Simulation summary

r2SCAN+rVV10 run on ZrTi₂N₄ (Cmcm, No. 63), Sb_Ti, substitution level 1/12 finished: substitution energy = 5.32 eV
DSH run on Sr2MoO5 (C2/m), Y substituting for Sr (6-fold site), 1 in 8 finished: calculated gap between filled and empty levels = 4.092 eV, net spin moment of the cell = 1 μB, largest spin moment on one atom = 0.769 μB
r²SCAN run on BaPdAgZn, (11-20) film, about 9 Å thick finished: work function = 3.08 eV
SOGGA run on PdAu₈, film, in (110) orientation,, approx. thickness: 12 Å, orientation: {100} (parent cubic basis), substitution: Pt for outermost Au finished: density of states within about 0.2 eV of the Fermi level = 1.187 states/eV per atom
PBEsol run on wolframite-type ScNbO₄, Gd_Sc, substitution level 1/4 finished: lattice constant a = 4.894 Å, lattice constant b = 5.652 Å, lattice constant c = 5.127 Å, mean distance from the doped site to its 6 nearest neighbours = 2.270 Å, change in volume per atom = 2.589 %
PBEsol run on antiferroelectric NaCN, (001) surface, t_film = 14.6 Å finished: calculated band gap = 4.21 eV
PBEsol run on ZrTaCoSi₂ (I4̄m2, No. 119), Fe_Co, substitution level 1/5 finished: substitution energy = -0.01 eV
r²SCAN run on CdGePAs (I2₁2₁2₁, No. 24) finished: bulk modulus = 67 GPa
r²SCAN run on Ca2Ni3GaSi4 (P-4m2), Sr substituting for Ca, 1 in 8 finished: substitution energy = 0.47 eV
rev-vdW-DF2 run on Hf₄ZrTiS₂Se₁₀ (P1, No. 1) finished: volume = 23.9 Å³ per atom
PBEsol run on MgAgP (F4̄3m, No. 216), P_Mg[0], supercell size: 24 atoms, reference: pure elements finished: formation energy = 3.06 eV
LDA run on MnTe (F-43m) finished: calculated band gap = 0.00 eV; vs observed: MnTe (zincblende, F-43m): band gap 3.18 eV (film, 10 K)
LDA run on lithium niobate-type MgTiO₃, Ir_Mg, substitution level 1/8 (remark: doubtful) finished: net spin moment of the cell = 0.494 μB, largest spin moment on one atom = 0.061 μB
SOGGA run on Zr2CoGe (P21/m) finished: calculated band gap = 0.00 eV
HSE06 run on ordered ScTe₀.₅Se₀.₅ (P6₃/mmc, No. 194), Cl_Te, substitution level 1/8 finished: density of states within about 0.4 eV of the Fermi level = 0.395 states/eV per atom
r2SCAN+rVV10 run on HfMn4In (F-43m) finished: density of states within about 0.4 eV of the Fermi level = 0.610 states/eV per atom, spin polarisation near the Fermi level = -6.13 %, largest spin moment on one atom = 3.610 μB
PBEsol run on NaAcPb₂S₄ (I4̄m2, No. 119) finished: formation energy = -1.18 eV per atom
PET-OMat-S (machine-learned potential) run on SiGe (C2), neutral Ge vacancy (site 3 of 3), 30-atom cell, Ge-rich finished: formation energy = 3.02 eV
rev-vdW-DF2 run on TaW₃S₄Se₄ (Pmm2, No. 25), Sb_Se (next to 3 W), substitution level 1/8 finished: density of states within about 0.4 eV of the Fermi level = 0.474 states/eV per atom
PBEsol run on MgAgCu₂ (I4̄m2, No. 119) finished: formation energy = -0.04 eV per atom
r²SCAN run on MgCd₅SeTe₅ (Pm, No. 6), As_Te (site 1 of 5), substitution level 1/10 finished: substitution energy = 1.61 eV
r2SCAN+SOC run on Hf₂TaSe₆, Vac_Se[0] (next to 3 Hf) in a sheet, 27-atom supercell (remark: doubtful) finished: density of states within about 0.4 eV of the Fermi level = 0.367 states/eV per atom
r²SCAN run on ordered Cd₀.₅Zn₀.₅S₀.₃₇₅Se₀.₆₂₅ (P3m1, No. 156), Sb_Se (site 2 of 5), substitution level 1/15 (remark: doubtful: the moment doesn't fit the electron count, so bands are partly filled on this k-mesh) finished: net spin moment of the cell = 0.750 μB, largest spin moment on one atom = 0.231 μB
PBEsol run on Sc3AlN4 (Pmmm), In substituting for Sc (site 2 of 2), 1 in 12 finished: calculated widest gap near the Fermi level = 0.573 eV, calculated gap between filled and empty levels = 0.573 eV
r²SCAN run on RhCoP (P4/nmm), (101) surface, 9.0 Å film finished: calculated band gap = 0.00 eV
PBEsol run on CuNb₂Se₆, Sb_Se (site 2 of 3) in a sheet, substitution level 1/18 finished: density of states within about 0.4 eV of the Fermi level = 0.429 states/eV per atom
PBEsol run on RbNaMgO2 (C2/c), (001) surface, 4.6 Å film finished: calculated smallest direct gap = 1.527 eV
PBEsol+D3(BJ) run on InTe (Fm-3m), Ag substituting for In, 1 in 16 (remark: doubtful: it includes the strain energy of another functional's geometry) finished: substitution energy = 0.31 eV
MVS run on WSnS₃Te (Imm2, No. 44) finished: density of states within about 0.4 eV of the Fermi level = 0.334 states/eV per atom
HSE06 run on Y₈GaGe₃Te₄ (R3̄m, No. 166), Vac_Y[0] (next to 3 Ge and 3 Te), 32-atom supercell finished: density of states within about 0.4 eV of the Fermi level = 0.425 states/eV per atom
RPA@r2SCAN run on B₄AsP₃ (P4̄3m, No. 215) finished: formation energy = -0.41 eV per atom
PBEsol run on AgAlTe₂, film, in (010) orientation,, thickness ≈ 9 Å, indexed as {110} in the underlying cubic cell finished: ionization energy = 4.82 eV